Q: What does PBE+D3(BJ) give for ZnSe (P63mc) (on the lattice of ZnS)?
A: The calculated direct band gap is 2.038 eV.
As measured, unstrained ZnSe (wurtzite, P63mc) has a band gap of 2.83 eV (300 K).

Q: What does DFT-HSE06 give for cubic dilithium oxide (Pn-3m)?
A: The calculated direct band gap is 4.931 eV.